## bare Cu(111) vs. a-HfO<sub>2</sub> (6.7 OH/nm²), initial uptake of trimethylaluminium with no inhibitor, 10 Pa precursor partial pressure
transition-state theory on optB88-vdW//r²SCAN+rVV10 (no better than guessing on published processes) results
remark: r2SCAN+rVV10 missed its lab check on sticking probabilities; first steps on ideal surfaces, not a film's selectivity; one patch of a glass that a learned potential made; the limits are for a further step that takes 1 s or no time; this approach missed its lab check on selectivity; uptake on Cu(111) may be too high
lower bound on the orders of magnitude by which uptake is faster on Cu(111) than on HfO<sub>2</sub> at 150 °C: -8.7
lower bound on the orders of magnitude by which uptake is faster on Cu(111) than on HfO<sub>2</sub> at 250 °C: -7.9
lower bound on the orders of magnitude by which uptake is faster on Cu(111) than on HfO<sub>2</sub> at 350 °C: -7.4
upper bound for the uptake rate on Cu(111) relative to that on HfO<sub>2</sub>, as log10, at 150 °C: 0.0
upper bound for the uptake rate on Cu(111) relative to that on HfO<sub>2</sub>, as log10, at 250 °C: -0.2
upper bound for the uptake rate on Cu(111) relative to that on HfO<sub>2</sub>, as log10, at 350 °C: -0.5